compound & space group & case & method & remark & result \\
\hline
amorphous multicomponent oxide with In, Ga and Zn cations in a mole ratio of 5:1:3 & - & O atom (of a hydroxyl; neighbours Zn at 2.25 Å (which has 5 O), In at 2.33 Å (6 O), In at 2.48 Å (5 O); H at 0.969 Å; 0.97 Å from the defect) at interstitial H (charge +1; as a hydroxyl; nearest metals Zn at 2.6 Å, In at 2.8 Å, Zn at 2.8 Å, In at 2.9 Å and Ga at 3.0 Å) & LAK ΔSCF on r²SCAN geometries & a learned potential made the glass; includes a lasting rearrangement of the glass; without the cell's charged background, about 0.2 eV higher per unit of positive charge & O 1s chemical shift in binding energy, referenced to the average of all O sites in the defect-free film 1.34 eV \\
the gas-phase reaction AsH → As + H & - & - & PBE0-D3(BJ) & - & bond dissociation enthalpy, ΔH_298 269.6 kJ mol⁻¹; reaction entropy change at 298 K, 1 bar 81 J/(mol K) \\
hydroxyl-covered (0001) face of alpha-Al2O3 with 15.3 bridged OH groups/nm² & - & band of the bend of OH bonded to two Al (the higher in wavenumber of 2 such; one mode per cell) at the reacting site before the step O-H* + SiH2Cl2 → O-SiH2Cl* + HCl, 1.4 nm² cell & DFT-PBEsol & such values missed their lab check in r2SCAN+rVV10 & harmonic frequency ω 906 1/cm \\
H2 adsorbed on Si-terminated CoSi2(111) precovered with 2.0 Co(Cp) per nm² & - & 1.49 nm² cell & rev-vdW-DF2 & - & H-H bond length of the adsorbed species 0.76 angstrom \\
the Σ17 (223)[1-10] symmetric tilt grain boundary in fcc Ag & - & - & PBEsol + Landauer transport & the same calculation in r2SCAN missed its lab check; a lower structure may exist & areal resistance 0.180 fΩ m²; electron reflection coefficient R (mean) 13.4 %; Landauer conductance divided by cross-sectional area 0.7444 ×10¹⁵ S/m² \\
reaction Ni(iPr-amd)2* → Ni(CH3CH(CH2)NC(CH3)NCH(CH3)CH3)(iPr-amd)* + H* on Al/Ni-terminated NiAl(110) precovered with 7.3 CH3 per nm² & - & 1.64 nm² cell, iPr-amd: N,N'-diisopropylacetamidinate & harmonic transition-state theory on RPBE//rev-vdW-DF2 & may be too fast, as any rise to the separated fragments isn't counted; the reactant is unbound in this method, so this means little & log10(kf/s⁻¹) at 200 °C -12.6; log10(kf/s⁻¹) at 300 °C -8.2; log10(kf/s⁻¹) at 400 °C -5.2 \\
gas-phase protolysis Rh(CH2CHCHCH2)Cp + N2H4 → Rh(CH2CHCHCH2)(NH2NH) + CpH & - & - & ωB97X-D3(BJ) & - & Rh-N bond length in the first product (bond formed by the reaction) 1.99 angstrom; Mayer bond order (MBO) of the newly formed Rh–N bond in the first product 1.22; Rh Hirshfeld charge (first product) 0.24 e; length of the newly formed H–C bond in the second product 1.11 angstrom; Mayer bond order of the new H-C bond in the second product 0.92 \\
insertion reaction WF6 + SiF2 → W(SiF3)F5 in the gas phase & - & - & PW6B95-D3(BJ)//ωB97X-D3(BJ) & the same calculation in ωB97M-V missed its lab check on transition metals' reaction enthalpies & H(products) − H(reactants) at 298 K -103.1 kJ mol⁻¹ \\
CCHCH2CH(O)CHC(ads) on W(110) & - & - & r²SCAN+rVV10//rev-vdW-DF2 & the same calculation in rev-vdW-DF2 missed its lab check & formation energy relative to CH4(g), H2O(g) and H2(g) 3.89 eV \\
Mo(110) bearing a Cp adlayer & - & 1.75 nm² cell & r²SCAN+rVV10//rev-vdW-DF2 & not checked against measurements & adlayer formation energy per adsorbate at 0.6/nm², with gaseous CH4 and H2 as reference states 3.98 eV; adlayer formation energy per adsorbate at 1.1/nm², with gaseous CH4 and H2 as reference states 4.00 eV; adlayer formation energy per adsorbate at 1.7/nm², with gaseous CH4 and H2 as reference states 4.05 eV; adlayer formation energy per adsorbate at 2.3/nm², with gaseous CH4 and H2 as reference states 4.10 eV; adlayer formation energy per adsorbate at 2.9/nm², with gaseous CH4 and H2 as reference states 4.17 eV; adlayer formation energy per adsorbate at 3.4/nm², with gaseous CH4 and H2 as reference states 4.38 eV \\
a-Ga2O3 & - & O atom (bonded to 3 Ga; 2.85 Å from the defect) at an O vacancy (charge 0; the missing O was bonded to 3 Ga; nearest metals Ga at 1.5 Å, Ga at 1.7 Å, Ga at 2.2 Å, Ga at 3.3 Å and Ga at 3.5 Å) & LAK on r²SCAN geometries & such values missed their lab check; a learned potential made the glass & ¹⁷O C_Q 4.11 MHz \\
vapor-phase conversion of Zn(CH3)2 and Si2H6 into ZnH(CH3) and CH3SiH2SiH3 by exchange of ligands & - & - & transition-state theory with Eckart tunneling on ωB97M-V//ωB97X-D3(BJ) & not checked against measurements & log10 of the bimolecular rate constant in cm³/(molecule·s) at 100 °C (high-pressure limit) -34.2; log10 of the bimolecular rate constant in cm³/(molecule·s) at 200 °C (high-pressure limit) -29.9; log10 of the bimolecular rate constant in cm³/(molecule·s) at 300 °C (high-pressure limit) -27.1; log10 of the bimolecular rate constant in cm³/(molecule·s) at 400 °C (high-pressure limit) -25.1 \\
Si(100)-(2×1) with two H per dimer, one on each dimer atom & - & SnCl4 adsorbed, 1.18 nm² cell & transition-state theory on optB88-vdW//r²SCAN+rVV10 & not checked against measurements & log10 of the first-order rate constant for molecular desorption in s⁻¹ at 150 °C 11.3; log10 of the first-order rate constant for molecular desorption in s⁻¹ at 250 °C 12.2; log10 of the first-order rate constant for molecular desorption in s⁻¹ at 350 °C 12.8 \\
monoclinic ZrO2 & - & diffusion of Zr-site Si via Zr vacancies, path: the lowest for long-range travel within one plane, charge -4 & DFT-PBEsol & not checked against measurements & E_mig 4.11 eV \\
N on O's site in amorphous In-Zn oxide (In:Zn = 1:5) & - & at an O site originally bonded to Zn at 1.90 Å, Zn at 1.91 Å, Zn at 1.92 Å, In at 2.30 Å & DFT (r2SCAN) & a learned potential made the glass; not checked against measurements, and a related check on crystals missed; a single hole may be bound too weakly; one site in one model; may include the glass's own relaxation; the holes would rather be in the valence band & effective electron–electron correlation energy U 0.63 eV \\
Si-terminated C49-TiSi2(021) slab (cell edges a < c < b) with adsorbed SiI2 & - & - & RPBE//rev-vdW-DF2 & the same calculation in rev-vdW-DF2 missed its lab check on binding energies; an adsorbate has partly split; some starts fell apart, so it may be short-lived & harmonic ΔG_ads at 200 °C, 10 Pa 0.05 eV; harmonic ΔG_ads at 300 °C, 10 Pa 0.32 eV; harmonic ΔG_ads at 400 °C, 10 Pa 0.58 eV \\
low-density non-crystalline InGaZnO4 (mass density 4.75 g/cm³) & - & O atom (bonded to 2 Ga and 1 Zn; 3.03 Å from the defect) at interstitial H (charge -1; as H on metal; nearest metals In at 1.7 Å, Ga at 2.8 Å, Ga at 3.5 Å and Zn at 3.7 Å) & LAK on r²SCAN geometries & such values missed their lab check; a learned potential made the glass; usually not the lowest form at this charge & ¹⁷O C_Q 5.51 MHz \\
Mg,O-codoped wurtzite Al0.67Sc0.33N with 8.33% of the cation sites occupied by Mg and 8.33% of the anion sites by O & - & stress-free, one quasi-random Al28Sc16Mg4N44O4 cell & r²SCAN+rVV10 & - & ECN of Al 4.0; average length of bonds to Al 1.905 angstrom; ECN of Sc 4.0; average length of bonds to Sc 2.074 angstrom; ECN of Mg 3.9; average length of bonds to Mg 2.048 angstrom \\
polar orthorhombic (Pca21) ZrO2 with Co on 3.12% of the cation sites and compensating vacancies on 1.56% of the O sites & - & stress-free, one quasi-random Zr31CoO63 cell, uniform polarization reversal with oxygen crossing the cation planes, through Pbcm & r²SCAN+rVV10 & - & average anion displacement relative to the cations 0.705 angstrom; effective anion charge averaged over the switching path -2.00 e \\
an isolated pair of neutral Tc and W atoms & - & lowest electronic state found, head-on collision, by centre-of-mass energy & scalar-relativistic MP2 & not checked against measurements; lacks spin-orbit coupling, which matters here; far from CCSD(T), as second order isn't enough & r_min at 1 eV 1.547 angstrom; r_min at 3 eV 1.528 angstrom; r_min at 10 eV 1.463 angstrom; r_min at 30 eV 1.334 angstrom \\
the reaction SiICH2CHCH2* → SiCH2CHCH2* + I* on Co/Si-terminated CoSi(100) & - & - & harmonic transition-state theory on optB88-vdW//rev-vdW-DF2 & the same calculation in rev-vdW-DF2 missed its lab check on barriers & log10(kf/s⁻¹) at 200 °C 8.4; log10(kf/s⁻¹) at 300 °C 9.1; log10(kf/s⁻¹) at 400 °C 9.5; base-10 logarithm of the per-site reverse rate constant in s⁻¹ at 300 °C and unit coverages 11.5 \\
amorphous multicomponent oxide with In, Ga and Zn cations in a mole ratio of 2:1:2 & - & In atom (bonded to 5 O; 3.20 Å from the defect) at interstitial H (charge -1; as H on metal; nearest metals Zn at 1.7 Å, Zn at 1.7 Å, In at 2.7 Å, In at 3.2 Å and Zn at 3.4 Å) & HSE06 on r²SCAN geometries & such values missed their lab check, which had only other elements; a learned potential made the glass; usually not the lowest form at this charge & ¹¹⁵In quadrupole coupling C_Q (eQV_zz/h) -158 MHz \\
free pair of neutral oxygen and argon atoms & - & lowest electronic state found, relative to the separate atoms & scalar-relativistic PBE0 & not checked against measurements & energy relative to the separated atoms at R = 1.4 Å 3.027 eV; energy relative to the separated atoms at R = 1.5 Å 2.228 eV; energy relative to the separated atoms at R = 1.6 Å 1.868 eV; energy relative to the separated atoms at R = 1.8 Å 1.781 eV; energy relative to the separated atoms at R = 2 Å 0.904 eV; energy relative to the separated atoms at R = 2.2 Å 0.408 eV \\
SiFI3* → SiFI2* + I* on Ru/Si-terminated RuSi(110) with the CsCl structure & - & - & rev-vdW-DF2 & the saddle is mainly another motion than the bond's breaking & stretched Si-I bond length in the TS geometry (bond breaking) 2.56 angstrom; magnitude of the imaginary frequency at the transition state in the rigid-slab approximation 25 1/cm; net atomic Bader charges summed over the adsorbate in the transition state 0.04 e; zero-point energy contribution to the forward activation barrier -0.01 eV \\
Ta2C & P-3m1, #164 & Al-on-C substitution & RPBE on r²SCAN geometries & not checked against measurements & heat of solution of aluminum (references: bulk Al, diamond-phase carbon) 6.41 eV \\
gas-phase reaction [In(NMe2)3]2 → 2 In(NMe2)3 & - & - & a collision-limit estimate on ωB97M-V//PBE0-D3(BJ) & not checked against measurements & log10(k∞,max/s⁻¹) at 200 °C -1.9; log10(k∞,max/s⁻¹) at 300 °C 2.0; log10(k∞,max/s⁻¹) at 400 °C 4.6 \\
β-Si3N4(0001) with a NH2 coverage of 6.0 nm⁻² and a NH coverage of 6.0 nm⁻² & - & etch step (*N)2(*NH)SiF + SF4(g) → (*N)2SiF2 + *NH(SF3) (SF4 breaking the Si-N back bond (to *NH)), 1.50 nm² cell & r²SCAN+rVV10 & not checked against measurements & energy of the product relative to the separated reactants 3.10 eV \\
WSi2 & I4/mmm, #139 & C11b structure, in shear on (110) along [1-11], other stresses relaxed & RPBE & the same calculation in r2SCAN missed its lab check & theoretical shear strength at the first true-stress peak 26.3 GPa \\
LiIr3 & Imm2, #44 & r2SCAN structure, axes a < c < b & r²SCAN+SOC + Boltzmann transport with a constant mean free path & the same calculation in r2SCAN missed its lab check & ordinary Hall coefficient for B ∥ a and ωcτ ≪ 1 at 295 K (RH < 0 for electrons) 1.21 ×10⁻¹⁰ m³/C; ordinary low-field Hall coefficient RH for B ∥ b at 295 K (negative for electrons) 0.858 ×10⁻¹⁰ m³/C; initial slope dρ_H/dB of the ordinary Hall resistivity at 295 K for B ∥ c (negative if electron-like) 1.30 ×10⁻¹⁰ m³/C; ordinary RH at 295 K (low-field limit, directional average, negative if electron-like) 1.12 ×10⁻¹⁰ m³/C \\
formation of dmap* and BH2* from BH2OCH(CH2N(CH3)2)(CH3)* on the (111) surface of nickel & - & dmap: 1-dimethylamino-2-propoxide & r²SCAN+rVV10//rev-vdW-DF2 & not checked against measurements & ΔE_rxn (species adsorbed separately) 0.16 eV \\
the aqueous cleavage of the Si-Si bond of Si(OH)F-Si on an edge of a ten-atom cage cut from silicon and capped with H, as on a (100) face (a cluster model of silicon) by F⁻ & - & 3 further explicit waters, etchant at 1 mol/L, associative path & r²SCAN-D4/SMD//B3LYP-D4 & this method missed its lab check; in ωB97M-V/SMD it lies below a neighboring minimum, so is no barrier from that side & relative Gibbs energy of TS1 (Si-F formation, 25 °C, separated reactants taken as zero) 15.5 kJ mol⁻¹ \\
rutile TiO2 & - & Mo-on-Ti substitution & DFT (r2SCAN) & - & molybdenum Bader net charge at a total defect charge of +2 2.94 e; molybdenum Bader net charge at a total defect charge of +1 2.67 e; molybdenum Bader net charge at a total defect charge of 0 2.42 e; molybdenum Bader net charge at a total defect charge of -1 2.21 e \\